Simulation summary

When Cs2PbSnBr6 (cesium lead tin bromide) (space group P4/m, no. 83) is calculated with PBE0@PBE, the calculated band gap is 2.30 eV.